mono-F-terminated diamond(111) (one F per top C), etch step (*C)3CF + F(g) → (*C)2CF2 + *C• (F• breaking the C-C back bond), 0.88 nm² cell
functional: HSE06-D3(BJ)//r²SCAN+rVV10
remark: not checked against measurements; its electronic state is in doubt
ΔE<sub>rxn</sub> (separated reactants → product): 4.81 eV

InN(0001) surface with spectator H adatoms away from the reaction site, reaction H2(g) + Cl* → H* + HCl(g) (exchange with a surface group; the molecule's H atom bonds to the surface group's Cl atom, and the rest of the molecule stays on the surface) at a surface In atom, H on three top atoms in four, a neighbouring In bears H, 1.30 nm² cell
functional: RPBE//r²SCAN+rVV10
remark: not checked against measurements; no saddle was found
E<sub>a</sub> (relative to the adsorbed state): 1.11 eV

interstitial Ti in amorphous LaAlO<sub>3</sub>, charge 0, mean over cells' lowest sites
functional: r2SCAN
remark: this method missed its lab check; a learned potential made the glass; charge or spin leaves the guest in some cells
minimum interatomic distance to Ti: 1.93 Å

Si(NHSiH<sub>3</sub>)<sub>2</sub>(NH<sub>2</sub>)-NH<sub>2</sub> + 2 HF reaction in water (Si–N cleavage, silicon nitride cluster model), 3 further explicit waters, etchant at 1 mol/L, its parts already together, associative path
functional: ωB97M-V/SMD//B3LYP-D4
remark: this method missed its lab check
ΔG<sub>RC</sub> relative to isolated reactants (T = 25 °C): -12.8 kJ mol⁻¹
ΔG‡(TS1) vs. separated reactants (Si–F formation + H transfer, 25 °C): 5.2 kJ mol⁻¹
free energy of intermediate 1 (adduct) at 25 °C with respect to the separated reactants: -42.4 kJ mol⁻¹
TS2 free energy vs. free reactants (2 H transfers, 25 °C): -41.0 kJ mol⁻¹
G(INT2, adduct) − G(separated reactants) at 25 °C: -74.3 kJ mol⁻¹
Gibbs free energy of TS3 (Si-N bond cleavage) relative to the separated reactants at 25 °C: -40.0 kJ mol⁻¹

Si(100)-(2×1) with two F atoms per dimer, one at each end, surface F atom (bonded to Hf of the adsorbate; 0.7 Å above the adsorbate-free surface's top heavy atom) beside reacted HfCp(NMe2)3 (split into C9H17FHfN2 (with F from the slab, with no bond to the surface) and C2H6N (on Si)), coverage 0.85 per nm²
functional: HSE06 ΔSCF on r²SCAN+rVV10 geometries
remark: its lab check passed, but had no case like this; other products may be lower
binding energy E<sub>b</sub> of the fluorine 1s level with respect to the vacuum level of the surface without adsorbates (calibrated to one measured line): 689.83 eV

structurally distorted (100)-oriented cubic TaN with a bare surface, surface N atom (bonded to 4 Ta, and to Al of the adsorbate; 0.3 Å above the adsorbate-free surface's top heavy atom) beside intact adsorbed AlMe2(OiPr), coverage 0.65 per nm²
functional: r²SCAN+rVV10
remark: the thin slab distorts; the surface is metastable, as it has a lower form
shortest N–Ta bond length: 2.14 Å
N-Ta bond length (max): 2.35 Å
surface–adsorbate N–Al bond length: 1.87 Å

bare W(110), surface W atom (bonded to H and 10 W, and to C of the adsorbate; level with the adsorbate-free surface's top heavy atom) beside intact adsorbed Hf(NEtMe)4, coverage 0.67 per nm²
functional: r²SCAN ΔSCF on r²SCAN+rVV10 geometries
remark: its lab check passed, but had no case like this
W 4f7/2 core-level binding energy relative to E<sub>F</sub> (calibrated against one experimental peak): 31.16 eV
W 4f7/2 relative binding energy (substrate line set to zero): -0.23 eV
initial-state contribution to the W 4f7/2 core-level shift relative to the substrate peak: -0.07 eV
core-hole screening contribution to the W 4f7/2 BE shift relative to the substrate signal: -0.16 eV

WC (40-41) twin
functional: PBEsol + Landauer transport
remark: the same calculation in r2SCAN missed its lab check on pure metals' clean boundaries; a lower structure may exist
resistance–area product (RA): 8.31 fΩ m²
mean electron reflection probability: 71.5 %
Landauer conductance per unit area: 0.08609 ×10¹⁵ S/m²

β-Si<sub>3</sub>N<sub>4</sub>(0001) (6.0 OH nm⁻², 6.0 NH nm⁻²) covered with 1.3 nm⁻² of adsorbed HF, 1.50 nm² cell
functional: r²SCAN+rVV10
remark: a rebuilt layer, which a real surface needn't reach; from a provisional projection; the starting surface has a lower form
avg. ICOHP (N–Si back bonds, intact), before modification, surface N binding 1 added H: -8.23 eV
mean ICOHP of the intact N–Si back bonds after modification, for surface N bonded to 1 added H: -8.47 eV

Ga<sub>3</sub>AlP<sub>4</sub> (gallium aluminum phosphide) (space group P-43m, #215), Zr on the Al site, an ordered alloy
functional: DD-RSH-CAM
remark: this method missed its lab check on levels
ZPL position for hole capture by a center of charge 0: 1.53 eV
reorganisation energy λ for hole capture by a centre of charge 0: 0.11 eV
luminescence peak if a centre of charge 0 captures a hole radiatively: 1.42 eV
PL band width W(300 K) for hole capture by the 0 state: 0.18 eV

the reaction ZrF* → Zr* + F* on Si-terminated ZrSi2(021) (axes c < a < b)
functional: harmonic transition-state theory on RPBE//rev-vdW-DF2
log10 of the rate constant of the forward reaction in s⁻¹ at 200 °C: -6.7
log10 of the rate constant of the forward reaction in s⁻¹ at 300 °C: -3.4
log10 of the rate constant of the forward reaction in s⁻¹ at 400 °C: -1.1
base-10 logarithm of the per-site reverse rate constant in s⁻¹ at 300 °C and unit coverages: 6.7

AlH(CH<sub>3</sub>)<sub>2</sub> adsorbed on Al-terminated θ-CuAl<sub>2</sub>(001) precovered with 2.2 dimethylaminopropoxide groups per square nanometre, 1.83 nm² cell, dmap: 1-dimethylamino-2-propoxide
functional: rev-vdW-DF2
remark: the layer rearranges into a higher form than its reference, and a lower one may exist
shortest adsorbate-surface Al-Al bond length: 3.17 Å
shortest adsorbate-to-substrate H–Al bond distance: 1.75 Å
longest aluminum-carbon bond length in the adsorbate: 1.99 Å
d_Al–H of the adsorbed species: 1.70 Å